At the MS0 level, ordered AlP₀.₅As₀.₅ (space group P4̄m2, tetragonal) (P = 4 GPa) shows a calculated smallest direct gap of 1.951 eV.

According to GGA-PBEsol, zincblende ZnS (space group F4̄3m, cubic) (+2% strain along the [001] axis, no transverse cell relaxation) has a static permittivity of 9. Measurements on unstrained ZnS (sphalerite, F-43m) find a static permittivity of 8.3 (at 10^12 Hz).